Simulation summary

Crystal, Symmetry, System, Functional, Remark, Result
gaseous HfOF2, -, name: difluorooxohafnium, binary-encounter-Bethe (BEB) theory on G0W0 levels//ωB97X-D3(BJ), not checked against measurements, σ_max (total electron-impact ionization) 8.34 Å²; electron ionization (EI) cross-section peak energy 99 eV
product complex of the gas-phase silylation Ir(EtCp)(CO)2 + SiH4 → Ir(SiH3)(CO)2 + EtCpH, -, singlet; EtCpH: 1-ethylcyclopentadiene, ωB97M-V//ωB97X-D3(BJ), not checked against measurements, enthalpy relative to the separated reactants at 298 K -28.3 kJ/mol
amorphous SiO2 surface model (OH coverage = 4.1 nm⁻²), -, "band of the torsion of OH bonded to Si (mixed with the motion of the slab's own bonds; skeletal bend at Si bonded to four O; one mode per cell) at the reacting site before the step O-H* + (O)2Hf(NEtMe)2* → (O)3Hf(NEtMe)* + HNEtMe (earlier: Hf(NEtMe)4 binds at O-H and loses NEtMe as HNEtMe, then the grafted group loses NEtMe as HNEtMe to another O-H), cell area 1.5 nm²", DFT-PBEsol, "not checked against measurements; one small patch, and a learned potential made the glass; less sure, as it couples to atoms that were held", IR band intensity per simulation cell (electric field along the surface normal) 0.9 km/mol
ZrHfO4, Pc, "Sr substitutional on Hf paired with a N substitutional on O, polar orthorhombic phase, Hf and Zr in alternate (001) planes, charge +2, spin 1/2, on the O site with 2 Hf and 1 Zr at a mean 2.11 Å, about C1 symmetry, nucleus: N with 2 O at 1.32 to 1.35 Å, 1 Zr at 2.23 Å, 1 Sr at 2.53 Å and 1 Hf at 2.65 Å, part of the defect and with the most spin", hybrid DFT (HSE06), -, ¹⁴N Fermi contact hyperfine constant 35.5 MHz; ¹⁴N anisotropic hyperfine constant b (A∥ = a + 2b) 35.3 MHz; ¹⁴N nuclear quadrupole coupling constant 4.82 MHz; nuclear quadrupole coupling asymmetry η 0.30; spin density integrated over the atom's Voronoi cell 0.571 electrons; s-projected spin magnetization within the atom's PAW sphere 0.019 electrons
"hydroxylated monoclinic HfO2(-111), with 2.3 terminal OH and 2.3 bridging OH per nm²", -, "band of the bend of OH bonded to two Hf (the 2nd highest in wavenumber of 4 such; one mode per cell) at the reacting site after the step O-H* + SiCl4 → O-SiCl3* + HCl, 1.3 nm² cell", rev-vdW-DF2, such values missed their lab check in r2SCAN+rVV10; the product may have lower forms, harmonic frequency 986 cm⁻¹
hydroxylated bixbyite Y2O3(111) surface with 3.1 bridging OH groups per nm², -, "surface Y atom (bonded to 6 O, and to Cl of the adsorbate; 1.4 Å below the adsorbate-free surface's top heavy atom) beside the adsorbed product of the step O-H* + TiCl4 → O-TiCl3* + HCl, adsorbed at a surface density of 0.52 × 10¹⁴ per cm²", PBEsol ΔSCF on r2SCAN+rVV10 geometries, "its lab check passed, but had no case like this; the product may have lower forms; less sure for a transition metal in a compound", Y 3d5/2 CLS relative to the substrate component 0.58 eV
diamond (C), -, "vanadium substitutional, charge -1, spin 1, about Td symmetry, nucleus: C with 4 C at 1.54 to 1.56 Å, 2.95 Å from the atom with the most spin, mean of 12 alike", r2SCAN on HSE06 geometries, in a test radical the isotropic part was over 25% off the all-electron value, carbon-13 contact hyperfine coupling 0.10 MHz; b(¹³C) (where A∥ = a + 2b) 0.71 MHz
"In-Ga-Zn oxide (amorphous, 1:3:6 metal atomic ratio)", -, "O atom (bonded to 1 Ga and 2 Zn at 1.83 to 1.98 Å), quenched, defect-free, sample ID 5", HSE06 on r2SCAN geometries, "such values missed their lab check; a learned potential made the glass; the sign means little, as η is near 1", NQCC C_Q for ¹⁷O 5.10 MHz
gaseous SeH(NEt2)⁻, -, "doublet, in loosely held pieces, anion of: (diethylamido)hydridoselenium", ωB97X-D3(BJ), -, Hirshfeld charge q(Se) -0.76 e; Hirshfeld spin population on the Se atom 0.02
reaction of Pt(OH)F5 with H2O to form Pt(OH)2F4 and HF in the gas phase, -, -, ωB97M-V//ωB97X-D3(BJ), this method missed its lab check on activation energies; strong spin-orbit coupling is left out, "TS enthalpy at 298 K vs. separated reactants (triplet path, step 1 of 2) 9.9 kJ/mol"
Al2Au, Fm-3m, "freestanding nanowire (growth direction [110], diameter 1.07 nm), 21 atoms per unit cell, composition Al14Au7", PBEsol on rescaled r2SCAN geometries, this method missed its lab check on elements' work functions; partly reconstructed from the ideal cut, Φ 4.24 eV
gas-phase SnH3(CH3) + AlH3 ligand-exchange product complex before dissociation into SnH4 and AlH2(CH3), -, spin multiplicity 1, PBE0-D3(BJ)//ωB97X-D3(BJ), not checked against measurements, enthalpy relative to the separated reactants at 298 K -51.3 kJ/mol